First-principles data

## Ru(0001) (clean surface), reaction Ta(NMe2)5 → Ta(NMe2)4* + NMe2* (Ta(NMe2)5 = pentakis(dimethylamido)tantalum) at a full inhibitor layer of aniline (bound by aniline → C6H6N* + ½ H2; 1.9 per nm²), 1.57 nm² cell, gas at 10 Pa
transition-state theory on optB88-vdW//r²SCAN+rVV10 results
remark: not checked against measurements; with estimated vibrations
common logarithm of the forward reaction rate coefficient (per second, from the adsorbed state) at 250 °C: -9.6

## Mo(110) (clean surface), reaction [C2H5O]* + MoO2Cl2 → Cl* + [C2H5O]MoO2Cl* at a full inhibitor layer of ethanol (bound by EtOH → C2H5O* + ½ H2; 5.9 per nm²), 1.54 nm² cell, gas at 10 Pa
transition-state theory on rev-vdW-DF2//r²SCAN+rVV10 results
remark: not checked against measurements; from a constrained structure, not a true saddle; the adsorbed precursor is ionized, so this holds only at about one per cell; the top may be a constrained point on the way into the layer; with estimated vibrations
common logarithm of the forward reaction rate coefficient (per second, from the adsorbed state) at 400 °C: 7.2

## a-Al2O3 with an OH site density of 7.2 sites/nm², reaction Mo(MeCp)(CO)2(NO) → Mo(MeCp)(CO)(NO)* + CO (Mo(MeCp)(CO)2(NO) = dicarbonyl(methylcyclopentadienyl)(nitrosyl)molybdenum) at a full inhibitor layer of aniline (bound by aniline + OH* → C6H6N* + H2O; 4.5 per nm²), less one molecule per cell,, 1.11 nm² cell, gas at 10 Pa
transition-state theory on ωB97M-V//r²SCAN+rVV10 results
remark: not checked against measurements; a higher saddle may lie on the way; from a constrained structure, not a true saddle; one patch of a glass that a learned potential made; the constraint may raise the top; the slab has a lower form; the true top may be higher; with estimated vibrations
common logarithm of the forward reaction rate coefficient (per second, from the adsorbed state) at 250 °C: -18.1

## methylated amorphous SiO2 (a model of SiOCH), with 2.8 Si-CH3 and 1.4 OH per nm², carrying the product of O-H* + Ru(tmm)(CO)3 → O-Ru(CO)3(tmm·H)*, reaction Ru(CO)3(tmm·H)* + H2 → Ru(CO)2(tmm·H)(H2)* + CO, 1.45 nm² cell, gas at 10 Pa
transition-state theory on ωB97M-V//r²SCAN+rVV10 results
remark: not checked against measurements; a lower path may exist; one patch of a glass that a learned potential made; the precursor's own reaction is doubtful; the slab may have a lower form; with estimated vibrations
common logarithm of the forward reaction rate coefficient (per second, from the adsorbed state) at 250 °C: -4.8

## W(110) (clean surface), reaction [I]* + HfCp(NMe2)3 → NMe2* + [I]Hf(C5H5)(NMe2)2 (HfCp(NMe2)3 = (cyclopentadienyl)tris(dimethylamido)hafnium) at a full inhibitor layer of iodoethane (bound by EtI → C2H4* + I* + ½ H2; 2.7 per nm²), 1.48 nm² cell, gas at 10 Pa
transition-state theory on rev-vdW-DF2//r²SCAN+rVV10 results
remark: not checked against measurements; with estimated vibrations
common logarithm of the forward reaction rate coefficient (per second, from the adsorbed state) at 250 °C: -8.4

## amorphous Si3N4 surface with 4.3 NH2 nm⁻² and 4.3 NH nm⁻², reaction N-H* + Ru(tmm)(CO)3 → N-Ru(CO)3(tmm·H)* (Ru(tmm)(CO)3 = tricarbonyl(trimethylenemethane)ruthenium) at a full inhibitor layer of 1,2,4-triazole (bound by triazole + NH2* → C2H2N3* + NH3; 3.4 per nm²), less one molecule per cell,, 1.16 nm² cell, gas at 10 Pa
transition-state theory on ωB97M-V//r²SCAN+rVV10 results
remark: not checked against measurements; its edge-sharing tetrahedra may be unusually reactive; one patch of a glass that a learned potential made; the slab has a lower form; with estimated vibrations
common logarithm of the forward reaction rate coefficient (per second, from the adsorbed state) at 250 °C: -5.6

## a-HfO2 (6.7 OH/nm²) after the reaction O-H* + Ru(EtCp)2 → O-Ru(EtCp)* + EtCpH, reaction Ru(EtCp)* + H2 → RuH(EtCp)* + H* (with that H on an atom that held the fragment), 1.19 nm² cell, gas at 10 Pa
transition-state theory on ωB97M-V//r²SCAN+rVV10 results
remark: not checked against measurements; one patch of a glass that a learned potential made; the adsorbed molecule has a nearly broken bond; the reference surface relaxed to a lower form; with estimated vibrations
common logarithm of the forward reaction rate coefficient (per second, from the adsorbed state) at 250 °C: 5.6

## Cu(111) (clean surface), reaction HfCp(NMe2)3 → Hf(C5H5)(NMe2)2* + NMe2* (HfCp(NMe2)3 = (cyclopentadienyl)tris(dimethylamido)hafnium) at a full inhibitor layer of butylamine (bound by BuNH2 → C4H10N* + ½ H2; 6.1 per nm²), less one molecule per cell,, 1.48 nm² cell, gas at 10 Pa
transition-state theory on optB88-vdW//r²SCAN+rVV10 results
remark: not checked against measurements; a surface atom is drawn up, over an unknown barrier; from a constrained structure, not a true saddle; its electronic state is in doubt; with estimated vibrations
common logarithm of the forward reaction rate coefficient (per second, from the adsorbed state) at 250 °C: -31.6

## native oxide of tungsten, modeled as amorphous WO3 with 4.1 OH per nm², reaction O-H* + MoO2Br2 → O-MoOBr2(OH)*, 1.46 nm² cell, gas at 10 Pa
transition-state theory on HSE06-D3(BJ)//r²SCAN+rVV10 results
remark: r2SCAN+rVV10 missed its lab check on sticking probabilities; a lower path may exist; one patch of a glass that a learned potential made; with estimated vibrations
common logarithm of the forward reaction rate coefficient (per second, from the adsorbed state) at 250 °C: 9.1